Calculated properties

Crystal, Method, Result
I4/m Ti5Te4(110) on P63mc AlN(11-20), r2SCAN+rVV10, shortest nearest-neighbour distance across the interface 2.10 Å; interface dipole 0.102 eV
rutile-type RuO2(101)/hexagonal WSe2(0001) junction, r2SCAN+rVV10, shortest nearest-neighbour distance across the interface 2.91 Å; interface dipole 0.468 eV
hexagonal Ta4AlC3(0001)/rhombohedral Sb2Te3(0001) junction, r2SCAN+rVV10, shortest nearest-neighbour distance across the interface 2.75 Å; interface dipole 0.661 eV
trigonal HfS2(0001)/4H SiC(0001)A junction, r2SCAN+rVV10, shortest nearest-neighbour distance across the interface 2.34 Å
"3C-Ag(111)/trigonal Sc2C(0001) junction, fit 2", r2SCAN+rVV10, shortest nearest-neighbour distance across the interface 2.72 Å; contact potential difference 0.209 eV
cubic TiC(100)/cubic RbHgF3(100) junction, r2SCAN+rVV10, shortest nearest-neighbour distance across the interface 2.17 Å; interface dipole 0.465 eV
"fcc Ni(111)/hexagonal GaN(0001)B junction, fit 2", r2SCAN+rVV10, shortest nearest-neighbour distance across the interface 1.91 Å; interface dipole -0.403 eV
"B2 NdCd(111)/hexagonal GaN(10-10) junction, fit 2", r2SCAN+rVV10, shortest nearest-neighbour distance across the interface 2.32 Å; interface dipole -1.77 eV
"P63/mmc Tm(0001) on P63mc GaN(0001)B, fit 4", r2SCAN+rVV10, shortest nearest-neighbour distance across the interface 2.19 Å; interface dipole -0.0746 eV
"delafossite PtCoO2(11-20)/rhombohedral CuAlO2(11-20) junction, fit 2", r2SCAN+rVV10, shortest nearest-neighbour distance across the interface 1.87 Å; interface dipole 0.594 eV
rhombohedral HgIn(10-14)/wurtzite-stannite Cu2CdSiS4(010) junction, r2SCAN+rVV10, shortest nearest-neighbour distance across the interface 2.70 Å; interface dipole -0.156 eV
Fm-3m ScSb(100) on P63mc AlN(10-10), r2SCAN+rVV10, shortest nearest-neighbour distance across the interface 2.14 Å; interface dipole 0.553 eV
bct In(001)/tetragonal HgCdTe2(001) [zincblende (100)] junction, r2SCAN+rVV10, shortest nearest-neighbour distance across the interface 2.91 Å; interface dipole -0.547 eV
"Fm-3m Pt(100) on F-43m BeTe(100), fit 2", r2SCAN+rVV10, shortest nearest-neighbour distance across the interface 2.34 Å; interface dipole -0.437 eV
tetragonal Ba2Nb5O9(001)/hexagonal LiO(10-10) junction, r2SCAN+rVV10, shortest nearest-neighbour distance across the interface 1.95 Å; interface dipole -1.81 eV
P63/mmc Ti(0001) on Fm-3m Li2S(111), r2SCAN+rVV10, shortest nearest-neighbour distance across the interface 2.63 Å; interface dipole 2.99 eV
hexagonal BeO(10-10)/cubic Si(100) junction, r2SCAN+rVV10, shortest nearest-neighbour distance across the interface 1.84 Å; interface dipole -1.41 eV
orthorhombic Nb2B3(010)/hexagonal AlN(10-10) junction, r2SCAN+rVV10, shortest nearest-neighbour distance across the interface 2.44 Å; interface dipole 0.855 eV
Fm-3m Al(100) on I-4 ZnIn2Te4(100), r2SCAN+rVV10, shortest nearest-neighbour distance across the interface 2.74 Å; interface dipole -0.840 eV
P63/mmc La(0001) on F-43m BAs(110), r2SCAN+rVV10, shortest nearest-neighbour distance across the interface 2.49 Å; interface dipole -1.75 eV
rhombohedral Bi4Se3(0001)/TiO2(101) (I4_1/amd) junction, r2SCAN+rVV10, shortest nearest-neighbour distance across the interface 2.91 Å; interface dipole -0.842 eV
D8m W5Si3(110)/tetragonal TeO2(110) junction, r2SCAN+rVV10, shortest nearest-neighbour distance across the interface 1.66 Å; interface dipole -0.282 eV
hexagonal Ti(10-11)/tetragonal AlGaAs2(100) [zincblende (110)] junction, r2SCAN+rVV10, shortest nearest-neighbour distance across the interface 2.50 Å; interface dipole -0.292 eV
anti-ThCr2Si2-type La2BiO2(103)/cubic Rb2Te(110) junction, r2SCAN+rVV10, shortest nearest-neighbour distance across the interface 2.75 Å; interface dipole 0.512 eV
Pnma NaMgF3(010) on Cmc21 SrBi2Ta2O9(100), r2SCAN+rVV10, shortest nearest-neighbour distance across the interface 2.01 Å
"face-centered cubic Al(111)/α-B6O(0001) junction, fit 2", r2SCAN+rVV10, shortest nearest-neighbour distance across the interface 2.43 Å; interface dipole -0.551 eV
"monoclinic Pd5B2(201)/tetragonal SnO2(101) junction, fit 4", r2SCAN+rVV10, shortest nearest-neighbour distance across the interface 1.33 Å; interface dipole -0.949 eV
R-3m CuAlO2(01-12) on Fd-3m C(100), r2SCAN+rVV10, shortest nearest-neighbour distance across the interface 1.41 Å
"hexagonal Zn(0001)/cubic BeS(110) junction, fit 3", r2SCAN+rVV10, shortest nearest-neighbour distance across the interface 2.91 Å; interface dipole 0.180 eV
orthorhombic Mo2C(010)/trigonal MgO2H2(0001) junction, r2SCAN+rVV10, shortest nearest-neighbour distance across the interface 1.81 Å; interface dipole 3.43 eV
hexagonal Hf(0001)/tetragonal BaSrTi2O6(100) [perovskite (110)] junction, r2SCAN+rVV10, shortest nearest-neighbour distance across the interface 2.09 Å; interface dipole 0.845 eV
P63/mmc Mg(0001) on F-43m SiGe(110), r2SCAN+rVV10, shortest nearest-neighbour distance across the interface 2.65 Å; interface dipole -0.891 eV